{"compound": "Ag8CuHg4Ge3O16", "space_group": "P1", "method": "r2SCAN", "calculated density [g/cm³]": 7.96, "E_compound − E_competing phases [meV per atom]": 98, "energy of cohesion [eV/atom]": 3.32, "electronic density of states at the Fermi level N(E_F) [per eV per atom]": 0.32}
{"compound": "TmCoGe", "space_group": "Pnma", "method": "r2SCAN", "calculated density [g/cm³]": 9.79, "E_compound − E_competing phases [meV per atom]": -5, "electronic density of states at the Fermi level N(E_F) [per eV per atom]": 0.38}
{"compound": "PtIn31Sb32", "space_group": "P-43m", "method": "r2SCAN+rVV10", "calculated density [g/cm³]": 5.78, "E_compound − E_competing phases [meV per atom]": 34, "energy of cohesion [eV/atom]": 2.96, "electronic density of states at the Fermi level N(E_F) [per eV per atom]": 0.20}
{"compound": "Mg2HfN2", "space_group": "P-3m1", "method": "r2SCAN+rVV10", "calculated density [g/cm³]": 6.35, "E_compound − E_competing phases [meV per atom]": 115, "energy of cohesion [eV/atom]": 5.26, "electronic density of states at the Fermi level N(E_F) [per eV per atom]": 0.18}
{"compound": "Ba7MgMn4Fe4O24", "space_group": "Cm", "method": "r2SCAN", "calculated density [g/cm³]": 6.06, "E_compound − E_competing phases [meV per atom]": 145, "energy of cohesion [eV/atom]": 5.17, "electronic density of states at the Fermi level N(E_F) [per eV per atom]": 0.12}
{"compound": "chrome carbide (Cr3C2)", "space_group": "Cmcm", "system": "ISPIN = 1", "method": "r2SCAN", "calculated density [g/cm³]": 6.78, "energy of cohesion [eV/atom]": 5.08, "electronic density of states at the Fermi level N(E_F) [per eV per atom]": 0.637, "experimental value": "Cr3C2 (Pnma): density = 6.7 g/cm³ (298 K); Cr3C2 (orthorhombic, Pnma): cohesive energy = 5.67 eV per atom (atomization energy from thermochemical data at 298 K)"}
{"compound": "La24BiTi7O48", "space_group": "Cm", "method": "HSE06", "calculated density [g/cm³]": 5.97, "E_compound − E_competing phases [meV per atom]": 65}
{"compound": "Al31NbO48", "space_group": "R3", "method": "r2SCAN", "calculated density [g/cm³]": 4.08, "E_compound − E_competing phases [meV per atom]": 38, "energy of cohesion [eV/atom]": 6.42}
{"compound": "Cr8Ru", "space_group": "I4/mmm", "method": "r2SCAN+rVV10", "calculated density [g/cm³]": 7.45, "E_compound − E_competing phases [meV per atom]": 50, "energy of cohesion [eV/atom]": 4.02, "electronic density of states at the Fermi level N(E_F) [per eV per atom]": 0.24}
{"compound": "Hg8Cd15PdSe16S8", "space_group": "P1", "method": "r2SCAN+rVV10", "calculated density [g/cm³]": 6.26, "E_compound − E_competing phases [meV per atom]": 64, "energy of cohesion [eV/atom]": 2.56, "electronic density of states at the Fermi level N(E_F) [per eV per atom]": 0.00}
{"compound": "Ag2S", "space_group": "Cmcm", "method": "r2SCAN", "calculated density [g/cm³]": 6.73, "E_compound − E_competing phases [meV per atom]": -46, "energy of cohesion [eV/atom]": 3.01, "experimental value": "Ag2S (P21/c): cohesive energy = 3.03 eV per atom (heats of formation); Ag2S (acanthite, P21/c): density = 7.2 g/cm³"}
{"compound": "AgInTeSe", "space_group": "I2_12_12_1", "method": "r2SCAN", "calculated density [g/cm³]": 5.75, "E_compound − E_competing phases [meV per atom]": 12, "energy of cohesion [eV/atom]": 2.96}